Calculated properties

| compound | space group | functional | result |
|---|---|---|---|
| Tl2MgO4 | Imma | r2SCAN | mean Bader charge (Tl) 1.55 e; mean Bader charge (Mg) 1.76 e; mean Bader charge (O) -1.21 e |
| Hf2Ni3Ag | P4mm | r2SCAN | mean Bader charge (Hf) 1.54 e; mean Bader charge (Ni) -0.79 e; mean Bader charge (Ag) -0.70 e |
| trigonal Be2H8MgPu | P-3 | r2SCAN | mean Bader charge (Pu) 1.53 e; mean Bader charge (Mg) 1.69 e; mean Bader charge (Be) 1.62 e; mean Bader charge (H) -0.81 e |
| orthorhombic Au2NiPd4 | Cmmm | r2SCAN | mean Bader charge (Ni) 0.36 e; mean Bader charge (Pd) -0.07 e; mean Bader charge (Au) -0.04 e |